Formula & Space group & Case & Theory & Remark & Result \\
\hline
one sulfur atom adsorbed on a 1T-phase ZrS2 monolayer & - & - & rev-vdW-DF2 & the same calculation in r2SCAN+rVV10 missed its lab check on barriers & adatom migration barrier for hopping in the most favourable direction 0.552 eV \\
C & Fd-3m & Ti on C's site, charge -1, 1 unpaired electron, no free-carrier scattering, 1e20 defects/cm³ & r2SCAN + T-matrix and Boltzmann transport & this method missed its lab check on dopants that give free carriers; leaves out scattering by the defect's spin or reorientation; rough, as its electronic state depends on the k-points & mean phonon-defect scattering rate at 4 THz (mass perturbation only) 0.46 ns⁻¹; mean phonon-defect scattering rate at 6 THz (mass perturbation only) 3.1 ns⁻¹; mean phonon-defect scattering rate at 8 THz (mass perturbation only) 17 ns⁻¹; mean phonon-defect scattering rate at 12 THz (mass perturbation only) 310 ns⁻¹; mean phonon-defect scattering rate at 16 THz (mass perturbation only) 100 ns⁻¹; mean phonon-defect scattering rate at 24 THz (mass perturbation only) 73 ns⁻¹ \\
ZrF4(-111) in the β phase & - & reaction Zr* + 4 F* + 3 H(Me2amd)(g) → Zr vacancy + ZrF(Me2amd)3(g) + 3 HF(g) (Me2amd = N,N'-dimethylacetamidinate) at a top Zr atom (originally bonded to 6 F), 1.80 nm² cell & ωB97M-V//r2SCAN+rVV10 & r2SCAN+rVV10 missed its lab check on which materials etch & overall reaction energy per atom removed 4.04 eV \\
gas-phase dissociation TeMe(NEt2) → Te(NEt2) + CH3 & - & - & B2GP-PLYP-D3(BJ)//ωB97X-D3(BJ) & not checked against measurements & bond dissociation energy D_0 1.95 eV \\
a-In-Ga-O (cation ratio In:Ga = 3:1) & - & O atom (bonded to 4 In; 3.55 Å from the defect) at an O vacancy (charge +2; the missing O was bonded to 4 In; nearest metals In at 2.1 Å, In at 2.2 Å, In at 2.4 Å, In at 2.6 Å and In at 3.5 Å) & r2SCAN meta-GGA & not checked against measurements; a learned potential made the glass; the structure isn't a minimum in HSE06; without the cell's charged background, about 0.2 eV higher per unit of positive charge; with the core hole its sign may differ & initial-state O 1s core-level shift (CLS) from the mean O binding energy in the defect-free film -0.18 eV; initial-state chemical shift of the O 1s XPS binding energy from the same atom's defect-free value -0.09 eV \\
B–O bond cleavage in B(OH)2-OSi(OH)3 (a borosilicate glass cluster model) by HF in aqueous solution & - & 6 further explicit waters, etchant at 1 mol/L, associative path & ωB97M-V/SMD//B3LYP-D4 & this method missed its lab check; the change with temperature is unreliable & overall free-energy barrier ΔG‡ (80 °C, largest climb from the reactants or any earlier minimum) 52.4 kJ mol⁻¹; log₁₀(k_TST/s⁻¹) per bond (80 °C, [etchant] = 1 M) 5.1 \\
intermetallic Cu3Sn & Pmmn & D0a structure, axes b < c < a, in tension along [001], other stresses relaxed & r2SCAN meta-GGA & - & lowest vibrational frequency of a small supercell strained 15% in tension (rigid translations removed, imaginary shown as negative) 1.20 THz \\
single Sn-for-Si substitution 1.6 Å under the mixed Ni–Si termination of NiSi(010) & - & axes b < a < c & rev-vdW-DF2 & this method missed its lab check on pure metals; metastable, as a structure with a displaced host atom lies lower & ΔE_sub for host + α-Sn(s) → Sn-substituted host + Si(s) 1.29 eV; ΔE_seg (this site minus the equivalent site at 5.0 Å depth) -0.01 eV \\